{"compound": "Cl impurity at the Σ9 (221)[1-10] symmetric tilt grain boundary in body-centered cubic Mo", "system": "area per solute atom of 0.89 nm²", "method": "r²SCAN", "remark": "only its sign was checked against measurements", "Rice-Wang change in work of separation per solute atom, solute left in its as-cleaved position (negative if embrittling) [eV]": -3.98, "solute-induced change in work of separation, without solute migration to a more stable surface site [J m-2]": -0.71}
{"compound": "S at the Σ9 (221)[1-10] symmetric tilt grain boundary in fcc Cu", "system": "one solute atom per 0.77 nm²", "method": "GGA-PBEsol", "remark": "only its sign in r2SCAN was checked against measurements", "Rice-Wang change in work of separation per solute atom, solute left in its as-cleaved position (negative if embrittling) [eV]": -1.35}